We ran r2SCAN+U on NiPdF₆ (Fm3̄m, cubic) and found that its volume is 15 Å³/atom. When OsPdPt₇Pb (I4/mmm, tetragonal) is calculated with DFT (r2SCAN), the density is 19.62 g/cm³, the cohesive energy is 5.52 eV/atom and the states at Fermi level is 0.795 per eV per atom. We ran hybrid DFT (HSE06) on Rb₃VO₄ (P4̄2₁c, tetragonal) and found that its calculated least direct gap is 5.62 eV. We ran DFT (r2SCAN) on BaAl₂Si₂ (P4/nmm, tetragonal) and found that its magnetic moment is 0.0 μB/atom.